First-principles data

ethanol adsorbed on clean Ni(111) (molecular adsorbate, areal density 1.20 nm⁻²) was studied in vdW-DF2 (remark: the same calculation in r2SCAN+rVV10 missed its lab check), where its Ead (negative values indicate attraction to the surface) equals -0.51 eV.
Within r2SCAN meta-GGA, an O atom (bonded to 1 Ga and 3 Zn; 3.29 Å from the defect) at interstitial H (charge -1; as a hydroxyl; nearest metals Ga at 2.2 Å, Ga at 2.3 Å, Ga at 2.6 Å, Zn at 2.7 Å and Ga at 2.8 Å) in amorphous InGaZnO4 (cooled at 270 K/ps) (remark: not checked against measurements; a learned potential made the glass; metals trap two of the electrons, and in HSE06 such forms are almost never as stable as charge +1; includes a lasting rearrangement of the glass; without the cell's charged background, about 0.2 eV higher per unit of positive charge; with the core hole its sign may differ) is found to have an initial-state contribution to the O 1s binding energy shift from the average over O atoms in the defect-free film of 0.35 eV and a change in the atom's initial-state O 1s binding energy on introducing the defect of 0.37 eV.
the surface reaction CH₃NH_ads → CH₃N_ads + H_ads on single-crystal Mo(111) was studied in r2SCAN+rVV10//rev-vdW-DF2 (remark: the same calculation in rev-vdW-DF2 missed its lab check), where its activation barrier relative to the adsorbed reactant equals 1.07 eV.
O₂_S in free-standing monolayer 1T-ZrS₂ was studied in HSE06 hybrid DFT (remark: the same atoms are lower as another defect; not checked against measurements), where its charge-neutral formation energy with respect to O₂ gas and α-sulfur equals -3.39 eV.
Within HSE06 hybrid DFT, V_O in a-Ga-Zn-O (Ga:Zn = 5:1) (174-atom supercell, sample 3) (remark: a learned potential made the glass; not checked against measurements; the RPA puts such levels lower in energy; corrected for the glass's own relaxation) is found to have an EC − ε(+2/0) with each charge state at its lowest-energy site of 0.28 eV.
Within RPBE//r2SCAN+rVV10, the ligand transfer F* + NbCl5 → Cl* + NbFCl4, which hands Cl to a top Hf atom (originally bonded to 5 F and 3 O) on F-covered monoclinic HfO₂(1̄11), 18.3 F atoms/nm² (1.31 nm^2 surface supercell) (remark: r2SCAN+rVV10 missed its lab check on barriers; a higher saddle may lie on the way; the product has a lower form; the starting site has a lower form; the surface is metastable, as it has a lower form; this method's largest rise lies between other states) is found to have a maximum energy climb along the path through desorption, from any state to a later one of 1.93 eV.
wurtzite AlN with Zr on 6.25% of the cation sites and compensating vacancies on 2.08% of the cation sites (stress-free, one quasi-random Al44Zr3N48 cell) was studied in HSE06 on r2SCAN+rVV10 geometries (remark: this method missed its lab check), where its theoretical bandgap energy (counting any defect levels) equals 3.71 eV.
Within rev-vdW-DF2//r2SCAN+rVV10, the reaction In(CO)2* + 3 F* → In vacancy + InF3(CO)2(g) at a top In atom (originally bonded to 6 F) on (011̄2)-oriented InF₃ surface (1.17 nm^2 surface supercell) (remark: not checked against measurements; a state may be metastable) is found to have an energy change on desorption of the etch product of 2.77 eV.